crystal  method  remark  E_seg relative to the most stable bulk Rh site (negative = bound) [eV]
Ru diffusion along the Σ11 (113)[1-10] symmetric tilt grain boundary in fcc Rh  RPBE  the same calculation in r2SCAN missed its lab check; not relaxed in its magnetic state  0.00